Simulation summary

compound  case  functional  remark  quadrupole coupling C_Q of ⁶⁷Zn [MHz]  field-gradient asymmetry η
amorphous InGaZnO4 (cooled at 270 K/ps)  Zn atom (bonded to 5 O; to 4 O without the defect; 2.97 Å from the defect) at interstitial H (charge -1; as H on metal; nearest metals Zn at 1.7 Å, Zn at 1.7 Å, Zn at 2.4 Å, Zn at 2.5 Å and Zn at 3.0 Å)  r²SCAN  such values missed their lab check; a learned potential made the glass; usually not the lowest form at this charge; the sign means little, as η is near 1  -24.9  0.93